DFT results

compound	symmetry	case	method	result
MgRhF6	P-3, #147	-	SevenNet-0 (machine-learned potential)	Hill-averaged shear modulus GH 19.79 GPa; VRH Young's modulus 45.64 GPa; maximum phonon frequency at Γ (simulation cell) 598.1 cm-1; energy relative to the ordered R-3 structure 143.7 meV atom⁻¹; polycrystalline Poisson's ratio ν (Hill average) 0.153; vL (polycrystal) 3.654 km/s
Hf2OF5	Immm, #71	-	DFT (r2SCAN)	heat of formation -3.77 eV per atom
Ba3Sc2Cu2O5S2	I4/mmm	-1% biaxial strain in the (110) plane	DFT (r2SCAN)	volume per atom 16.5 Å³/atom
Al3SbAs2	P-3m1, #164	P-3m1-ordered, unlike-pair fraction 33%	SevenNet-0 (machine-learned potential)	volume per atom 20.3 Å³/atom
RbCuInF6	P-31c	-	DFT (PBEsol)	volume per atom 17.6 Å³/atom
BaAlGeH	P3m1, #156	under uniaxial strain of +1.5% in the [0001] direction, other dimensions fixed	DFT (PBEsol)	calculated VBM–CBM gap 0.69 eV
BaAg2Pd	Cmcm, #63	(100) in-plane biaxial strain of +1.6%, no out-of-plane cell relaxation	DFT (r2SCAN)	mean density of states in a window of roughly ±0.2 eV centred on EF 0.353 states/eV per atom; energy difference ΔE with respect to the unstrained lattice 2.657 meV atom⁻¹; average in-plane normal stress (+ tensile, − compressive) 1.228 GPa
WV2S2Se4	P3m1, #156	+1.5% [11-20]/[1-100] shear strain	HSE06+D3(BJ)	magnetic moment per atom 0.22 μ_B/atom
tetragonal cesium lead bromide	-	ε_[001] = -1%, uniaxial	TASK	calculated lowest direct band-gap energy E_dir 3.201 eV
HfNbGe2	P-6m2	at 5 GPa	v2-sregTM	reflectivity R(λ = 589 nm) 43.38 %; index of refraction at 589 nm 3.276; optical constant k at λ = 589 nm 2.205; index of refraction at 193 nm 1.762; optical constant k at λ = 193 nm 1.973
Ca8Co	Fm-3m	-	SG4	calculated VBM–CBM gap 0.00 eV
Sr2SnH8	C2/m, #12	-	DFT (r2SCAN)	heat of formation -0.18 eV per atom